Calculated properties

1. cell of 16 MgO formula units in the NaCl structure with 2 Be substituting for Mg, one quasi-random cell, (111) film at +2% biaxial strain, space group P1, pseudocubic axes a ≤ b ≤ c: DFT (PBEsol) (remark: not checked against measurements; includes local shifts around the defects) average Mg polar off-centering along a 0.029 Å, average polar shift of Mg in the b direction 0.029 Å, average polar displacement of Mg along c 0.017 Å, ionic dipole moment per unit volume from formal charges 20.7 μC/cm²